Task: estimate the DFT-PBEsol result for Cd5 Mg1 S1 Te5 (Pmm2, No. 25).
Answer: threshold energy for strong absorption (10 per micrometer) 2.269 eV, spectral reflectance at 589 nm 28.08 %, 589 nm refractive index 3.213, k (589 nm) 0.345, 193 nm refractive index 1.350 and k (193 nm) 2.227

Q: What does DFT-PBEsol give for ordered Zn2Si0.5Ge0.5O4 (C2/m, No. 12)?
A: The threshold energy for strong absorption (10 per micrometer) is 3.825 eV, the spectral reflectance at 589 nm is 13.37 %, the 589 nm refractive index is 2.152, the k (589 nm) is 0.018, the 193 nm refractive index is 2.229 and the k (193 nm) is 0.490.

Q: What does DFT-PBEsol give for Mg1 O6 W1 Zn2 (P21/c, No. 14)?
A: The threshold energy for strong absorption (10 per micrometer) is 2.979 eV, the spectral reflectance at 589 nm is 21.77 %, the 589 nm refractive index is 2.749, the k (589 nm) is 0.000, the 193 nm refractive index is 1.796 and the k (193 nm) is 0.658.

Task: estimate the DFT-HSE06 result for As1 Mg2 N3 (Cmc21, No. 36) (+1.12% [100]/[001] shear strain).
Answer: threshold energy for strong absorption (10 per micrometer) 5.504 eV, spectral reflectance at 589 nm 11.85 %, 589 nm refractive index 2.050, k (589 nm) 0.000, 193 nm refractive index 2.634 and k (193 nm) 0.617

Task: estimate the TASK result for Cd3 Ga3 O14 Sb1 Si2 (P321, No. 150).
Answer: threshold energy for strong absorption (10 per micrometer) 5.388 eV, spectral reflectance at 589 nm 7.095 %, 589 nm refractive index 1.726, k (589 nm) 0.000, 193 nm refractive index 1.895 and k (193 nm) 0.240

Q: What does r²SCAN0 give for S4 Se1 Ti1 (P2/m, No. 10) (under biaxial strain of -3.6% in the (100) plane)?
A: The threshold energy for strong absorption (10 per micrometer) is 2.303 eV, the spectral reflectance at 589 nm is 42.02 %, the 589 nm refractive index is 4.685, the k (589 nm) is 0.066, the 193 nm refractive index is 2.073 and the k (193 nm) is 3.002.

Q: What does HLE16 give for Ag1 Al3 In2 Se8 (P-4, No. 81)?
A: The threshold energy for strong absorption (10 per micrometer) is 3.066 eV, the spectral reflectance at 589 nm is 18.59 %, the 589 nm refractive index is 2.513, the k (589 nm) is 0.076, the 193 nm refractive index is 2.414 and the k (193 nm) is 1.487.

Task: estimate the Hartree-Fock result for Au1 Se3 Th1 Tl1 (Cmcm, No. 63).
Answer: threshold energy for strong absorption (10 per micrometer) 7.909 eV, spectral reflectance at 589 nm 13.58 %, 589 nm refractive index 2.167, k (589 nm) 0.000, 193 nm refractive index 2.575 and k (193 nm) 0.000

Q: What does Hartree-Fock give for Cu1 Li2 S4 Sb1 (Pc, No. 7) (under biaxial strain of -2% in the (001) plane)?
A: The threshold energy for strong absorption (10 per micrometer) is 9.022 eV, the spectral reflectance at 589 nm is 8.733 %, the 589 nm refractive index is 1.839, the k (589 nm) is 0.000, the 193 nm refractive index is 2.019 and the k (193 nm) is 0.000.

Task: estimate the HSE12 result for Cd1 Cu2 Se2 Si1 Te2 (C2, No. 5).
Answer: threshold energy for strong absorption (10 per micrometer) 2.592 eV, spectral reflectance at 589 nm 27.45 %, 589 nm refractive index 3.192, k (589 nm) 0.164, 193 nm refractive index 2.134 and k (193 nm) 1.919

Q: What does DFT-HSE06 give for ordered Li4Sn0.5Ge0.5O4 (Amm2, No. 38) (+3% [010]/[001] shear strain)?
A: The threshold energy for strong absorption (10 per micrometer) is 5.508 eV, the spectral reflectance at 589 nm is 6.640 %, the 589 nm refractive index is 1.694, the k (589 nm) is 0.000, the 193 nm refractive index is 1.919 and the k (193 nm) is 0.382.

Task: estimate the DFT-r2SCAN result for Ag1 Al2 Li1 Se8 Sn2 (Imm2, No. 44).
Answer: threshold energy for strong absorption (10 per micrometer) 2.586 eV, spectral reflectance at 589 nm 25.40 %, 589 nm refractive index 2.990, k (589 nm) 0.333, 193 nm refractive index 1.936 and k (193 nm) 2.291

Q: What does HLE17 give for Cd2BiSbO6 (R-3)?
A: The threshold energy for strong absorption (10 per micrometer) is 3.153 eV, the spectral reflectance at 589 nm is 15.33 %, the 589 nm refractive index is 2.287, the k (589 nm) is 0.000, the 193 nm refractive index is 2.156 and the k (193 nm) is 1.051.

Task: estimate the r²SCAN+D4 result for B6NP5 (Pmm2) (+3% biaxial strain in the (001) plane).
Answer: threshold energy for strong absorption (10 per micrometer) 3.693 eV, spectral reflectance at 589 nm 26.64 %, 589 nm refractive index 3.132, k (589 nm) 0.060, 193 nm refractive index 3.752 and k (193 nm) 3.145

Task: estimate the PBE0 result for Au1 K1 O8 S2 (P-1, No. 2).
Answer: threshold energy for strong absorption (10 per micrometer) 4.706 eV, spectral reflectance at 589 nm 8.909 %, 589 nm refractive index 1.851, k (589 nm) 0.000, 193 nm refractive index 1.907 and k (193 nm) 0.290

Task: estimate the HSE06+D3(BJ) result for Ba1 Nb2 O9 Sb2 (I4/mmm, No. 139).
Answer: threshold energy for strong absorption (10 per micrometer) 4.271 eV, spectral reflectance at 589 nm 18.05 %, 589 nm refractive index 2.478, k (589 nm) 0.000, 193 nm refractive index 2.635 and k (193 nm) 1.739

Q: What does DFT-HSE06 give for Al1 Bi2 I1 S4 (C2/m, No. 12) (under biaxial strain of -1% in the (001) plane)?
A: The threshold energy for strong absorption (10 per micrometer) is 3.017 eV, the spectral reflectance at 589 nm is 28.26 %, the 589 nm refractive index is 3.269, the k (589 nm) is 0.041, the 193 nm refractive index is 1.321 and the k (193 nm) is 1.748.

Task: estimate the DFT-PBEsol result for Co3 Ir1 Sb4 Ti4 (P-43m, No. 215).
Answer: threshold energy for strong absorption (10 per micrometer) 1.725 eV, spectral reflectance at 589 nm 61.81 %, 193 nm refractive index 1.614 and k (193 nm) 2.065

Q: What does DFT-r2SCAN give for barium orthovanadate (R-3m, No. 166) (+0.5% uniaxial strain parallel to [1-100])?
A: The threshold energy for strong absorption (10 per micrometer) is 4.343 eV, the spectral reflectance at 589 nm is 12.89 %, the 589 nm refractive index is 2.120, the k (589 nm) is 0.000, the 193 nm refractive index is 2.136 and the k (193 nm) is 0.924.

Task: estimate the DFT (LDA) result for ordered Hf0.75Ti0.25Se2 (R-3m, No. 166) (constrained to the Hf3ZrSe8 lattice).
Answer: threshold energy for strong absorption (10 per micrometer) 1.141 eV, spectral reflectance at 589 nm 37.55 %, 589 nm refractive index 2.648, k (589 nm) 1.911, 193 nm refractive index 1.812 and k (193 nm) 1.755

Q: What does DFT-PBEsol give for Br4 I2 K2 Ti1 (C2/m, No. 12) (1.5 GPa)?
A: The threshold energy for strong absorption (10 per micrometer) is 1.282 eV, the spectral reflectance at 589 nm is 20.31 %, the 589 nm refractive index is 2.067, the k (589 nm) is 0.985, the 193 nm refractive index is 2.296 and the k (193 nm) is 0.657.

Task: estimate the DFT-PBEsol result for Ba2SnO2S2 (P21/m).
Answer: threshold energy for strong absorption (10 per micrometer) 3.111 eV, spectral reflectance at 589 nm 18.84 %, 589 nm refractive index 2.534, k (589 nm) 0.001, 193 nm refractive index 2.116 and k (193 nm) 1.506

Experimentally, Ti0.5Zr0.5O2 (Pbcn) has a refractive index of 2.2 (film, at 500 nm).
Task: estimate the RS-DDH result for ordered Ti0.5Zr0.5O2 (C2/m, No. 12).
Answer: threshold energy for strong absorption (10 per micrometer) 5.306 eV, spectral reflectance at 589 nm 12.40 %, 589 nm refractive index 2.087, k (589 nm) 0.000, 193 nm refractive index 2.544 and k (193 nm) 1.200

Task: estimate the DFT-HSE06 result for double perovskite Sr2AlTaO6 (Fm-3m) (+0.5% biaxial strain in the (110) plane).
Answer: threshold energy for strong absorption (10 per micrometer) 5.487 eV, spectral reflectance at 589 nm 11.62 %, 589 nm refractive index 2.034, k (589 nm) 0.000, 193 nm refractive index 2.258 and k (193 nm) 1.650

Task: estimate the SCAN+rVV10 result for Al1 La1 Se2 (Cm, No. 8).
Answer: threshold energy for strong absorption (10 per micrometer) 1.437 eV, spectral reflectance at 589 nm 43.01 %, 589 nm refractive index 3.970, k (589 nm) 1.779, 193 nm refractive index 1.937 and k (193 nm) 2.236

Q: What does DFT-PBEsol give for bismuth(III) phosphate (Cmcm, No. 63)?
A: The threshold energy for strong absorption (10 per micrometer) is 3.867 eV, the spectral reflectance at 589 nm is 13.64 %, the 589 nm refractive index is 2.171, the k (589 nm) is 0.000, the 193 nm refractive index is 2.333 and the k (193 nm) is 1.329.

Q: What does PBE0 give for Hf1 I2 O1 (R3m, No. 160) (0.5 GPa)?
A: The threshold energy for strong absorption (10 per micrometer) is 3.983 eV, the spectral reflectance at 589 nm is 20.79 %, the 589 nm refractive index is 2.676, the k (589 nm) is 0.000, the 193 nm refractive index is 2.087 and the k (193 nm) is 1.297.

Task: estimate the rev-vdW-DF2 result for Pt1 S6 Zr2 (P-31m, No. 162) (under biaxial strain of -1% in the (0001) plane).
Answer: threshold energy for strong absorption (10 per micrometer) 1.356 eV, spectral reflectance at 589 nm 40.54 %, 589 nm refractive index 3.552, k (589 nm) 1.782, 193 nm refractive index 1.792 and k (193 nm) 1.536

When unstrained HgO (yellow, Pnma) is measured, the refractive index is 2.37.
Q: What does DD-r²SCANH give for montroydite (HgO) (Pnma) (-1.6% uniaxial strain along [010])?
A: The threshold energy for strong absorption (10 per micrometer) is 3.628 eV, the spectral reflectance at 589 nm is 17.37 %, the 589 nm refractive index is 2.429, the k (589 nm) is 0.000, the 193 nm refractive index is 2.226 and the k (193 nm) is 1.309.

Q: What does HSE06+D3 give for HgBrI (Cmc21)?
A: The threshold energy for strong absorption (10 per micrometer) is 4.053 eV, the spectral reflectance at 589 nm is 12.21 %, the 589 nm refractive index is 2.074, the k (589 nm) is 0.000, the 193 nm refractive index is 2.178 and the k (193 nm) is 2.296.

Task: estimate the TM result for Cd3 S4 Sn1 (Pm, No. 6).
Answer: threshold energy for strong absorption (10 per micrometer) 2.046 eV, spectral reflectance at 589 nm 30.23 %, 589 nm refractive index 3.344, k (589 nm) 0.548, 193 nm refractive index 2.027 and k (193 nm) 2.012

Q: What does TASK give for Al1 B1 Cu2 S4 (C2, No. 5)?
A: The threshold energy for strong absorption (10 per micrometer) is 3.638 eV, the spectral reflectance at 589 nm is 19.45 %, the 589 nm refractive index is 2.578, the k (589 nm) is 0.000, the 193 nm refractive index is 2.293 and the k (193 nm) is 0.972.